Compound & Space group & Theory & Computed least direct gap [eV] & Computed band gap with spin-orbit coupling [eV] \\
\hline
Ca2Ga2O5 & Pbca & HSE & 4.94 & 4.94 \\